DFT results

The (11-20) surface plane of trigonal Zr2TaC2N (No. 156) (9.7-Å-thick slab) was studied in HSE06 hybrid DFT (remark: doubtful: it includes the strain energy of another functional's geometry), where its specific surface energy equals 3.1 J m-2.
Within GGA-PBEsol, the (0 1 0) surface plane of monoclinic Al5P3As2 (No. 8) (5.9-Å-thick slab) is found to have a specific surface energy of 1.0 J m-2.
The (1 0 0) surface plane of tetragonal CaAl4 (No. 139) (6.4-Å-thick slab) was studied in HISS (remark: doubtful: it includes the strain energy of another functional's geometry), where its specific surface energy equals 0.9 J m-2.
Within PET-MAD-S 1.6 (machine-learned potential), the (10-10) surface plane of rhombohedral Pt3Cu (No. 166) (3.9-Å-thick slab) is found to have a specific surface energy of 2.0 J m-2.
Within HSE06 hybrid DFT, the (0 1 0) surface plane of orthorhombic Ga5Ge (No. 65) (6.0-Å-thick slab) (remark: doubtful: it includes the strain energy of another functional's geometry) is found to have a specific surface energy of 0.6 J m-2.
The (1 1 0) surface plane of tetragonal Ag3Cu2 (No. 139) (5.9-Å-thick slab) was studied in DFT-LDA (remark: doubtful: it includes the strain energy of another functional's geometry), where its specific surface energy equals 1.4 J m-2.
The (0 0 1) surface plane of tetragonal YbNi4P2 (No. 136) (3.5-Å-thick slab) was studied in MACE-MPA-0 (machine-learned potential), where its specific surface energy equals 1.6 J m-2.
Within HSE06 hybrid DFT, the (1 1 0) surface plane of tetragonal InGaAsSb (No. 99) (16.1-Å-thick slab) (remark: doubtful: it includes the strain energy of another functional's geometry) is found to have a specific surface energy of 0.2 J m-2.
The (11-20) surface of Zr2TiNbN4 (P-6m2) (4.6 Å film) was studied in r2SCAN meta-GGA, where its specific surface energy equals 2.5 J m-2.
Within HSE12, the (110) surface of monoclinic HfO2 (P21/c) (10.8 Å film) (remark: doubtful: it includes the strain energy of another functional's geometry) is found to have a specific surface energy of 1.5 J m-2.
Within GGA-PBEsol, the (1 1 1) surface plane of cubic cesium hexabromouranate(IV) (Cs2UBr6) (No. 225) (19.1-Å-thick slab) (remark: doubtful: the run may have ended in a false, metastable or unconverged electronic or spin state) is found to have a specific surface energy of 0.1 J m-2.
The (10-10) surface plane of hexagonal nickel polonide (NiPo) (No. 194) (14.4-Å-thick slab) was studied in r2SCAN meta-GGA, where its specific surface energy equals 0.5 J m-2.
The (11-20) surface of Ti2ZrMoC4 (R3m) (4.7 Å film) was studied in r²SCAN+D3(BJ), where its specific surface energy equals 3.8 J m-2.
Within vdW-DF3-opt1, the (0 0 1) surface plane of orthorhombic CaLa2Pd (No. 62) (9.6-Å-thick slab) (remark: doubtful: it includes the strain energy of another functional's geometry) is found to have a specific surface energy of 0.9 J m-2.
The (010) surface of TiTaAl2C4 (C2/m) (4.6 Å film) was studied in PET-OMat-S (machine-learned potential), where its specific surface energy equals 2.6 J m-2.
The (11-20) surface plane of rhombohedral AuGaS2 (No. 166) (5.4-Å-thick slab) was studied in optPBE-vdW (remark: doubtful: it includes the strain energy of another functional's geometry), where its specific surface energy equals 0.5 J m-2.
Within HSE06 hybrid DFT, the (1 0 1) surface plane of tetragonal Sc3Au2Cu (No. 123) (6.3-Å-thick slab) (remark: doubtful: it includes the strain energy of another functional's geometry) is found to have a specific surface energy of 1.5 J m-2.
Within PET-OMAD-S (machine-learned potential), the (0 1 0) surface plane of orthorhombic SrLaIr2Ge4 (No. 38) (4.4-Å-thick slab) is found to have a specific surface energy of 0.9 J m-2.
The (10-10) surface plane of rhombohedral In4PAs3 (No. 166) (5.7-Å-thick slab) was studied in GGA-PBEsol, where its specific surface energy equals 0.5 J m-2.
The (0 1 0) surface plane of monoclinic In4AlP2Sb3 (No. 8) (6.5-Å-thick slab) was studied in HSE06 hybrid DFT, where its specific surface energy equals 0.5 J m-2.
The (001) surface of Pt4In (Imma) (20.8 Å film) was studied in HSE06 hybrid DFT (remark: doubtful: it includes the strain energy of another functional's geometry), where its specific surface energy equals 1.6 J m-2.
Within GGA-PBEsol, the (10-10) surface plane of hexagonal Hf3Ir2CuAl3 (No. 189) (6.2-Å-thick slab) is found to have a specific surface energy of 2.4 J m-2.
Within MS-PBEl, the (10-10) surface of MgPtSn (P-62m) (4.3 Å film) (remark: doubtful: it includes the strain energy of another functional's geometry) is found to have a specific surface energy of 1.1 J m-2.
Within HSE06 hybrid DFT, the (1 1 0) surface plane of monoclinic La8PtAu2 (No. 12) (15.0-Å-thick slab) (remark: doubtful: it includes the strain energy of another functional's geometry) is found to have a specific surface energy of 0.8 J m-2.
Within DFT-LDA, the (10-11) surface plane of rhombohedral Pd3S2 (No. 155) (8.7-Å-thick slab) (remark: doubtful: it includes the strain energy of another functional's geometry) is found to have a specific surface energy of 0.8 J m-2.
The (11-20) surface of CaIrGaAl (R3m) (12.8 Å film) was studied in r2SCAN meta-GGA, where its specific surface energy equals 1.3 J m-2.
The (1 1 1) surface plane of cubic In3Sn (No. 221) (8.1-Å-thick slab) was studied in PET-OMat-S (machine-learned potential), where its specific surface energy equals 0.3 J m-2.
Within SevenNet-0 (machine-learned potential), the (1 0 0) surface plane of tetragonal IrPdZnSn (No. 119) (12.4-Å-thick slab) is found to have a specific surface energy of 0.9 J m-2.
The (1 1 0) surface plane of tetragonal HfZrAg (No. 107) (6.8-Å-thick slab) was studied in GGA-PBEsol, where its specific surface energy equals 2.0 J m-2.
The (1 0 0) surface plane of orthorhombic CaPtAl (No. 62) (14.2-Å-thick slab) was studied in GGA-PBEsol, where its specific surface energy equals 1.3 J m-2.
Within GGA-PBEsol, the (110) surface of Rh4Pt5Zn (P4/mmm) (5.8 Å film) is found to have a specific surface energy of 2.4 J m-2.
The (10-11) surface of Ca4Ag2Ga (R-3m) (8.8 Å film) was studied in MACE-MPA-0 (machine-learned potential), where its specific surface energy equals 0.6 J m-2.